Simulation summary

Formula; Space group; Theory; Result
monoclinic C7H3F3O2; No. 14; r²SCAN + SOC; "spin-orbit-induced spin splitting in the valence band 0.00 meV; α (VB spin splitting) 0.00 eV Å; conduction band spin-splitting energy 0.00 meV; coefficient α of the linear-in-k spin splitting in the conduction band 0.00 eV Å"
hexagonal TlYSeS; No. 186; r²SCAN + SOC; "spin-orbit-induced spin splitting in the valence band 0.00 meV; α (VB spin splitting) 0.08 eV Å; conduction band spin-splitting energy 0.00 meV"